Calculated properties

PBE0-D3(BJ)//ωB97X-D3(BJ) gives the gas-phase dissociative electron attachment e⁻ + MeCH=NH → CH2CHNH⁻ + H (parent molecule: ethanimine) (remark: not checked against measurements) a thermodynamic threshold (T = 0 K) of 2.65 eV.
PBE0-D3(BJ)//ωB97X-D3(BJ) gives the gas-phase electron-impact dissociative ionization HfF2(NH3) + e⁻ → NH3⁺ + HfF2 + 2e⁻ (remark: not checked against measurements; the spin-orbit correction may lower a closed shell slightly too much) a thermodynamic threshold (T = 0 K) of 10.95 eV.
CCSD(T)//ωB97X-D3(BJ) predicts that the gas-phase ion-pair formation e⁻ + InMe(iPr) → In(iPr)⁺ + CH3⁻ + e⁻ (remark: not checked against measurements) has a thermodynamic threshold (T = 0 K) of 7.75 eV.
CCSD(T)//ωB97X-D3(BJ) gives the gas-phase dissociative ionization e⁻ + Li(OH) → Li⁺ + OH + 2 e⁻ (remark: not checked against measurements) a thermodynamic threshold (T = 0 K) of 9.80 eV.